CsEuTe2 (P63/mmc, hexagonal), +1.2% uniaxial strain along [0001] | DFT-r2SCAN | calculated bandgap 0.00 eV